DFT results

Compound  Symmetry  Case  Theory  Remark  Result
CsPSSe2  Immm, No. 71  (110)-oriented surface, 11.4 Å slab  r2SCAN  -  surface energy per unit area 0.08 J m-2
Ba4As  I4/m, No. 87  neutral As vacancy, 25-atom supercell, Ba-rich conditions  PBEsol  -  formation enthalpy 0.51 eV
A15 Ta3Au  -  Hf on the Au site, sublattice concentration 1/8  HSE06  -  electronic DOS in a window of about ±0.4 eV centered on the Fermi energy 0.783 states/eV per atom
Ti3GeN  Cmcm, No. 63  neutral Ge-on-Ti antisite (15-fold site), 30-atom simulation cell, with respect to the elemental phases  r2SCAN+rVV10  -  formation enthalpy 4.03 eV
AgPd11Cu4B2  P4/mmm, No. 123  middle pair  r2SCAN  -  shortest Ag–Ag distance 3.749 Å
calcium hexafluorotitanate (CaTiF6)  Fm-3m, No. 225  (001)-oriented surface, 4.1 Å slab  r2SCAN  -  valence band maximum below the vacuum level 9.43 eV
Pb4Si4Ge5C3  Imm2  -  r2SCAN  -  calculated energy gap 0.00 eV
Ti3TaC  C2/m, No. 12  B on the C site, sublattice concentration 1/6  HSE06  -  ΔE_sub 1.27 eV
Ti8AlS9  Cc, No. 9  middle pair  GFN1-xTB (tight binding)  doubtful: it includes the strain energy of another functional's geometry  pair interaction energy (negative = attractive) 0.942 eV
SrIrCuO5  C2/c  -  LDA  -  electronic DOS in a window of about ±0.4 eV centered on the Fermi energy 0.726 states/eV per atom; largest local magnetic moment (spin contribution) 0.001 μ_B
ScIn3Cr2O12  Amm2, No. 38  -  evGW0@PBEsol  -  threshold energy for strong absorption (10 per micrometer) 4.758 eV; R(589 nm) 13.52 %; real part of the complex refractive index at 589 nm 2.163; k at 589 nm 0.000; real part of the complex refractive index at 193 nm 2.391; k at 193 nm 0.900
MgIrP  P21/c  Pt substituting for Ir, 25% Pt  r2SCAN+rVV10  -  electronic DOS in a window of about ±0.4 eV centered on the Fermi energy 0.233 states/eV per atom
YSiTe3  P-31m  sheet, 1 layer  r2SCAN+D3(BJ)  -  enthalpy of formation -0.84 eV/atom
RuCo3  P-6m2, No. 187  -  LDA  doubtful: it includes the strain energy of another functional's geometry  enthalpy of formation 0.11 eV/atom
Hf2V2C3N  Pmmm  neutral V vacancy (next to 4 C and 2 N), 32-atom cell, from the pure elements  rev-vdW-DF2  doubtful: it includes the strain energy of another functional's geometry  formation enthalpy 3.79 eV
stibioclaudetite (SbAsO3)  -  Pb on the Sb site, sublattice concentration 1/8  HSE06+D3(BJ)  -  ΔE_sub 1.68 eV
AgNCO  R3m, No. 160  neutral H interstitial, 32-site supercell  HSE06  doubtful  calculated largest Eg near the Fermi energy 1.813 eV
NbCrN  P4/nmm, No. 129  Sn on the Cr site, sublattice concentration 1/8  HISS  -  electronic DOS in a window of about ±0.4 eV centered on the Fermi energy 0.226 states/eV per atom
La3TiAl2O9  Cmmm  neutral O vacancy (site 2 of 4), 30-atom cell, from the pure elements  HSE06  doubtful: it includes the strain energy of another functional's geometry  formation enthalpy 5.44 eV
GaAl2N2As  P1  -  r2SCAN  -  electronic DOS in a window of about ±0.4 eV centered on the Fermi energy 0.049 states/eV per atom
HfNiAl  P-62m, No. 189  (10-10)-oriented surface, 5.9 Å slab  v2-sregTM  -  electronic DOS in a window of about ±0.2 eV centered on the Fermi energy 0.842 states/eV per atom
YPd2Sb  -  film, in (11-20) orientation,, slab thickness of about 11 Å, indexed in the ordered cell, Pd atoms nearest the surface replaced with Au  PBEsol  -  vacuum work function 4.44 eV
Ca2Ni3ZnSi4  C222, No. 21  Fe on the Ni site (4-fold site), sublattice concentration 1/9  LDA  doubtful  total magnetic moment per cell 1.342 μ_B
Rh3Pd  P4/mmm, No. 123  (110)-oriented surface, 3.8 Å slab  HISS  -  calculated energy gap 0.00 eV
Sc2Zr3N4  P-3m1, No. 164  (10-10)-oriented surface, 8.3 Å slab  r2SCAN  -  vacuum work function 3.54 eV
K2LiGaAs2  Cmce  (110) surface, 14.4 Å film  r2SCAN  -  surface energy per unit area 0.46 J m-2
CsUAuTe3  Cmcm, No. 63  (110)-oriented surface, 8.4 Å slab  PBEsol  -  surface energy per unit area 0.40 J m-2
Mg6RhAg2  P-3m1, No. 164  neutral Rh-on-Ag antisite, 36-site supercell  HSE06  -  electronic DOS in a window of about ±0.4 eV centered on the Fermi energy 0.317 states/eV per atom
LiSr4Fe3O12  Im-3m, No. 229  -  HSE06  -  electronic DOS in a window of about ±0.4 eV centered on the Fermi energy 0.249 states/eV per atom; largest local magnetic moment (spin contribution) 2.928 μ_B
Ca4Mg  I4/m, No. 87  (001)-oriented surface, 10.0 Å slab  LDA  -  vacuum work function 2.90 eV
Rb5NaO2Te  P4/mmm, No. 123  Cl on the Te site, sublattice concentration 1/4  PBEsol  -  ΔE_sub -0.84 eV
InGa6P4Sb3  Cm  -  r2SCAN  -  average bond length from P to its 4 closest atoms 2.430 Å